Calculated properties

calcium selenogallate (CaGa2Se4) in I-4 / DFT-r2SCAN / ρ: 4.403 g/cm3 / ⟨d_NN⟩: 2.484 angstrom / a: 6.609 angstrom / c lattice constant: 8.554 angstrom / average Ca-site bond length (4 nearest neighbors): 2.969 angstrom; vs measured: CaGa2Se4 (BaIn2Se4 type, Fddd): density 4.68 g/cm³ (directly measured density)
BiSbTe3, 2D slab / HSE06@PBE (remark: doubtful) / ionisation energy: 5.29 eV
TiTaRuCo in Pmmm / DFT-r2SCAN (remark: doubtful: it includes the strain energy of another functional's geometry) / enthalpy of formation: -0.45 eV/atom
MoMnZnAl9 in P-6m2 / DFT-PBE / density of states N(E) averaged over approximately E_F ± 0.4 eV: 0.450 states/eV per atom / spin polarisation of the electronic states near the Fermi level: -10.46 % / highest spin moment of any atom: 1.529 Bohr magnetons
CaEuAl8 in Cmmm / DFT-r2SCAN (remark: doubtful: it includes the strain energy of another functional's geometry) / enthalpy of formation: -0.27 eV/atom
2H-tungsten diselenide, ε_biax = -0.75% in the (0001) plane / PBE+D3(BJ) / strain perpendicular to the (0001) plane: 0.302 %
PtReS4 in P2/m / optB88-vdW / density of states N(E) averaged over approximately E_F ± 0.2 eV: 0.571 states/eV per atom
Cd2HfZrO6 in Fm-3m / DFT-PBE / enthalpy of formation: -2.15 eV/atom
LaYGa2O6 in P3m1 / DFT-PBEsol / V/N: 12.2 Å³/atom
PdPt2Te3 in Cmc21, ε_biax = +2% in the (001) plane / DFT-PBE / longest center-to-vertex distance in the Pd coordination polyhedron: 2.945 angstrom / strain perpendicular to the (001) plane: -1.683 %
lanthanum aluminate (LaAlO3) in Imma, -3% biaxial (001) strain at constant perpendicular cell length / PET-OMat-S (machine-learned potential) / energy relative to the unstrained structure: 30.45 meV/atom / mean biaxial stress (tension positive): -15.82 GPa
ordered Na0.5Li0.5H in P4/mmm, +2% biaxial (001) strain at constant perpendicular cell length / HSEsol / theoretical VBM–CBM gap: 4.53 eV